Calculated properties

According to r2SCAN+rVV10//rev-vdW-DF2, the dissociation of adsorbed CH$_3$CH$_2$OH into adsorbed CH$_3$CHOH and H on N(CH$_3$)$_2$-precovered Mo(110) (4.5 N(CH$_3$)$_2$ per nm²) (slab area 1.12 × 10⁻¹⁴ cm² per cell) (remark: not checked against measurements; the layer rearranges into a higher form than its reference, and a lower one may exist) has an energy change of the surface reaction, each species adsorbed on its own of -0.43 eV. According to rev-vdW-DF2, an ordered monolayer of the thiol C12H23F3S (R-SH → RS* + H*, R = 12,12,12-trifluorododecyl, H* on a surface anion) on clean wz-ZnO(10-10) surface (molecules packed at 3.98 per nm², 2 to a cell) (remark: not checked against measurements) has a SAM formation energy per molecule vs the unfunctionalized surface and gas-phase precursor (negative if exothermic) of -2.78 eV and an energy change per unit area on reaction of the gas with the uncoated surface (negative if energy is released) of -11.1 eV/nm². According to HSE06 on r2SCAN geometries, an O atom (bonded to 2 Ga and 1 Zn; 3.80 Å from the defect) at interstitial H (charge +1; as a hydroxyl; nearest metals In at 2.6 Å, In at 2.6 Å, Ga at 2.6 Å, Ga at 2.7 Å and In at 3.0 Å) in In-Ga-Zn oxide (amorphous, 3:2:1 metal atomic ratio) (remark: such values missed their lab check; a learned potential made the glass) has a ¹⁷O QCC (C_Q) of 5.12 MHz. According to ωB97M-V/SMD//B3LYP-D4, the intermediate in the aqueous cleavage of the Si-O bond of Si(OH)3-OGe(OH)3 (a cluster model of SiGe's oxide) by two HF (3 further explicit waters, etchant at 1 mol/L, its parts already together, associative path; at this point: adduct) has a Wiberg index of the scissile Si–O bond to the leaving group of 0.46, a charge of the central Si in Knizia's intrinsic atomic orbital scheme of 1.92 e, an IAO partial charge of the leaving oxygen atom of -0.90 e and a Si-F Wiberg bond order (new bond) of 0.50. At the LAK on r2SCAN geometries level, a Ga atom (neighbours O at 1.83, 1.90, 2.12 and 2.24 Å; H at 1.58 Å; nearest metal Ga at 2.88 Å; 1.58 Å from the defect) at an O vacancy holding two H (charge +2; as one H on metal and a hydroxyl; the missing O was bonded to 3 Ga; nearest metals Ga at 1.9 Å, Ga at 2.2 Å, Ga at 2.3 Å, In at 3.5 Å and Ga at 3.7 Å) in amorphous indium gallium oxide with an atomic In:Ga ratio of 1:5 (remark: such values missed their lab check; a learned potential made the glass) shows a quadrupole interaction constant C_Q of the ⁷¹Ga nucleus of 32.5 MHz and an asymmetry parameter of the nuclear quadrupole interaction of 0.21. According to rev-vdW-DF2, Co(iPr-dad)2 adsorbed on Co/Si-terminated CoSi2(110) (iPr-dad: 1,4-diisopropyl-1,4-diazabutadiene) (remark: this method missed its lab check) has an adsorbate binding energy (negative = attractive) of -1.64 eV and an energy of formation from Co(s), CH$_4$(g), NH$_3$(g) and H$_2$(g) of 14.38 eV. At the r2SCAN level, an In atom (bonded to 5 O and 1 H; to 5 O without the defect; 1.98 Å from the defect) at interstitial H (charge -1; as H on metal; nearest metals In at 1.8 Å, In at 2.0 Å, Ga at 2.7 Å, In at 3.5 Å and In at 3.6 Å) in amorphous In-Ga oxide (In:Ga = 2:1) (remark: not checked against measurements; a learned potential made the glass; usually not the lowest form at this charge; includes a lasting rearrangement of the glass; without the cell's charged background, about 0.2 eV higher per unit of positive charge; with the core hole its sign may differ) shows an initial-state indium 1s core-electron binding energy minus its mean value in the film without defects of 0.28 eV and an In 1s binding energy shift in the initial-state approximation, relative to the same atom without the defect of 0.24 eV. According to r2SCAN, a single Nb atom inserted into an amorphous SiCN:H network with 39 at.% H (total charge +3, E$_F$ halfway between the band edges, sample mean over cells with the metal at each cell's lowest-energy site) (remark: not checked against measurements; the glass is a bond-switching model; the glass settled further in some cells) has a dissolution energy relative to bulk Nb of 6.62 eV and a formation energy with μ_Nb set to the energy of an isolated Nb atom of 0.20 eV.